Simulation summary

Task: estimate the LDA result for the (010) surface of SnSiO4 (space group Cmmm) (9.8 Å film).
Answer: electron affinity (EA) 6.42 eV

Q: What does GGA-PBE give for a HfTiO₄(001) slab (space group P2/c, monoclinic) (10.3 Å thick)?
A: The electron affinity (EA) is 3.82 eV.